Computed values

Mn2InGa2 in Cmmm by r2SCAN meta-GGA (remark: not the ground state; doubtful) -> formation enthalpy 0.0 eV atom⁻¹
ordered CdS0.5Te0.5 in I-42d by DFT-LDA -> atomic volume 28 Å3/atom
AgSbSe3 in Cmcm by r2SCAN+D4+SOC (remark: doubtful: it includes the strain energy of another functional's geometry) -> formation enthalpy -0.1 eV atom⁻¹
MgLaCuP2 in P3m1 by PET-MAD-S 1.6 (machine-learned potential) -> incompressibility 74 GPa
Hg2AgAlS4 in I-42m by PET-OMAD-S (machine-learned potential) -> arithmetic mean of the Voigt and Reuss shear moduli 17.55 GPa, Young's modulus E in the Hill approximation 48.24 GPa, c11 79.46 GPa, c12 58.52 GPa, c13 56.39 GPa, c33 75.10 GPa
ordered Mg0.8Zn0.2O in Immm by r2SCAN meta-GGA -> average κL at 300 K 20.47 W/m-K, mean κ_lat of the monoisotopic crystal at T = 300 K 21.29 W/m-K
Ta3NbAu6 in Amm2 by GGA-PBEsol -> atomic volume 17 Å3/atom
ordered HgSe0.5Te0.5 in R3m, +3% biaxial strain in the (11-20) plane by r2SCAN meta-GGA -> atomic volume 34 Å3/atom